DFT results

- VCoSi in F-43m, uniaxial [001] strain of +3%: AM05 energy relative to the unstrained cell 9.308 meV/atom, uniaxial stress, positive in tension 7.604 GPa
- 2H-lead iodide, (0001)-plane biaxial strain: -1.5%: r²SCAN+D3(BJ) energy relative to the unstrained cell 1.763 meV/atom, mean in-plane stress, positive in tension -0.447 GPa
- 10H-zinc sulfide, -3% strain along [1-100], no Poisson relaxation: Stillinger-Weber (force field) energy relative to the unstrained cell 7.943 meV/atom, uniaxial stress, positive in tension -4.960 GPa
- YZr2Ni3Al3 in Imm2, (001)-plane biaxial strain: +2.4%: PBE (remark: doubtful) energy relative to the unstrained cell 11.53 meV/atom
- SnPtS3Se in P3m1, (0001)-plane biaxial strain: -0.8%: PBE+D3(BJ) energy relative to the unstrained cell 1.681 meV/atom, mean in-plane stress, positive in tension -1.479 GPa
- WMo2ReS8 in Imm2, (010)-plane biaxial strain: +1.6%: PBE+D3(BJ) energy relative to the unstrained cell 5.814 meV/atom, mean in-plane stress, positive in tension 3.437 GPa
- Mg2SiGeO6 in R3, (0001)-plane biaxial strain: +0.5%: LDA energy relative to the unstrained cell 0.619 meV/atom, mean in-plane stress, positive in tension 2.575 GPa
- yttrium orthoaluminate in Pnma, uniaxial [001] strain of -1%: PET-OMat-S (machine-learned potential) energy relative to the unstrained cell 0.889 meV/atom, uniaxial stress, positive in tension -2.737 GPa
- Ge2As2Te5 in P-3m1, (0001)-plane biaxial strain: +1.5%: rev-vdW-DF2 energy relative to the unstrained cell 3.313 meV/atom, mean in-plane stress, positive in tension 1.245 GPa
- ordered Sn0.2Si0.8C in P3m1, (11-20)-plane biaxial strain: +0.5%: GFN1-xTB (tight binding) energy relative to the unstrained cell 0.792 meV/atom, mean in-plane stress, positive in tension 2.166 GPa
- Sr2MgWO6 in Fm-3m, +1.2% biaxial strain in the (001) plane: PBEsol energy relative to the unstrained cell 2.722 meV/atom, mean in-plane stress, positive in tension 3.296 GPa
- L12 TaCo3, (110)-plane biaxial strain: -1.5%: EAM (force field) energy relative to the unstrained cell 6.534 meV/atom, mean in-plane stress, positive in tension -5.683 GPa
- InGaS3 in C2/m, ε_biax = +2% in the (100) plane, all other strains zero: PBE energy relative to the unstrained cell 7.298 meV/atom, mean in-plane stress, positive in tension 2.615 GPa
- ordered ZnSe0.5Te0.5 in P3m1, +3% strain along [0001], no Poisson relaxation: LDA energy relative to the unstrained cell 7.992 meV/atom, uniaxial stress, positive in tension 3.394 GPa
- niobium arsenide in I41md, (110)-plane biaxial strain: +1%: PBEsol energy relative to the unstrained cell 3.986 meV/atom, mean in-plane stress, positive in tension 3.892 GPa
- K2TaNbO6 in R3m, -4.5% biaxial strain in the (11-20) plane, other dimensions held: PBE energy relative to the unstrained cell 67.85 meV/atom, mean in-plane stress, positive in tension -21.29 GPa
- alpha-pentatantalum trisilicide in I4/mcm, (001)-plane biaxial strain: +0.8%: PET-OMAD-S (machine-learned potential) energy relative to the unstrained cell 2.482 meV/atom, mean in-plane stress, positive in tension 3.132 GPa
- WPO5 in Pnma, +0.5% biaxial strain in the (001) plane: PBEsol energy relative to the unstrained cell 0.376 meV/atom, mean in-plane stress, positive in tension 1.059 GPa
- CdZn3S3Se in Pm, (001)-plane biaxial strain: +1%: Stillinger-Weber (force field) energy relative to the unstrained cell 1.756 meV/atom, mean in-plane stress, positive in tension 1.284 GPa
- Sr2CaTi2O7 in I4mm, uniaxial [001] strain of +1.5%: rigid-ion Morse (force field) energy relative to the unstrained cell 1.340 meV/atom, uniaxial stress, positive in tension 2.228 GPa
- cubic perovskite lanthanum titanium trioxide, (001)-plane biaxial strain: +2.4%: optB88-vdW (remark: doubtful) energy relative to the unstrained cell 13.29 meV/atom
- Nb5N6 in P63/mcm, ε_biax = -2.4% in the (10-10) plane, all other strains zero: MACE-MPA-0 (machine-learned potential) energy relative to the unstrained cell 29.38 meV/atom, mean in-plane stress, positive in tension -18.49 GPa
- ordered Cd0.5Hg0.5S in P3m1, (0001)-plane biaxial strain: +0.75%: Stillinger-Weber (force field) energy relative to the unstrained cell 1.091 meV/atom, mean in-plane stress, positive in tension 0.926 GPa
- NaCuSe in P4/nmm, +2.4% biaxial strain in the (110) plane, other dimensions held: PET-MAD-S 1.6+D3(BJ) (machine-learned potential) energy relative to the unstrained cell 6.588 meV/atom, mean in-plane stress, positive in tension 2.260 GPa